At the r2SCAN+rVV10 level, SrGa₂As₂ (strontium gallium arsenide) in R3̄m, #166 shows a first-neighbor distance r(Ga–Ga) of 2.42 Å, a shortest Ga–As distance of 2.53 Å and a shortest Sr–As distance of 3.12 Å.
At the r2SCAN shifted to the HSE06 gap level, RbAg₂VO₄ (rubidium silver vanadium oxide) in I4̄2m, #121 shows a direct-transition absorption onset at α = 1 × 10⁴ cm⁻¹ of 2.93 eV, a calculated offset of the absorption onset above the band gap of 0.15 eV, a direct-transition absorption onset at α = 10 × 10⁴ cm⁻¹ of 3.76 eV, a linear absorption coefficient (direct transitions, 589 nm) of 0.00 per μm and a theoretical maximum power conversion efficiency of a 0.5 μm thick solar cell from direct absorption of 4.9 %.
At the r²SCAN level, CeHf₂N₄ (cerium hafnium nitride) in Cmcm, #63 shows an interband transition threshold of 0.97 eV, a solar-weighted absorptance of an optically thick sample of 63 %, a light transmittance τv of a 10 nm layer of 34 %, a hyperbolic bandwidth of 0.00 eV and a mean ε2 over 800–2500 nm (interband only, no Drude term) of 2.6.
According to r2SCAN+rVV10, La4SbAs2P in P2/m has an ε2^inter(3 eV) of 9.4 and an ε2^inter(5 eV) of 7.8.
According to HSE, NaTaTeO6 in P-31c has a calculated E_gap of 4.22 eV.
At the r2SCAN + spin-orbit coupling level, Rb₃SiTe₃ in C2/m, #12 shows a r2SCAN band gap with spin-orbit coupling of 2.07 eV.
According to r²SCAN, intermetallic GdAuIn in P6̄2m, #189 has a Bader partial charge averaged over Gd sites of 1.59 e, a Bader partial charge averaged over Au sites of -1.58 e and a Bader partial charge averaged over In sites of -0.01 e.
At the r²SCAN level, intermetallic ZrTi₂Cu₂Zn₂ in C2/m, #12 shows a Fermi-level density of states of 0.60 per eV per atom.
At the r²SCAN level, intermetallic V₄W₃Ru in Pmmm, #47 shows a shortest V–Ru distance of 2.61 Å and a shortest V–W distance of 2.62 Å.
According to r2SCAN+rVV10, C₁₆H₁₁NO₃ in P1̄, #2 has a shortest H–N distance of 1.03 Å, a shortest C–H distance of 1.08 Å, a shortest C–O distance of 1.22 Å and a first-neighbor distance r(C–C) of 1.38 Å.
According to r²SCAN, Pt8As in I4/mmm has an ε1 at 633 nm of -21 and an imaginary part of the dielectric function at 633 nm of 37.
At the r²SCAN level, CsS₂AtO₈ in C2/m, #12 shows a cesium 5p occupation number per atom of 6.0, a normalized first moment of the occupied Cs 5p projected density of states about the VBM of -5.58 eV, a sulfur 3p occupation number per atom of 1.2, a normalized first moment of the occupied S 3p projected density of states about the VBM of -6.21 eV, an astatine 6p occupation number per atom of 3.2 and a normalized first moment of the occupied At 6p projected density of states about the VBM of -2.72 eV.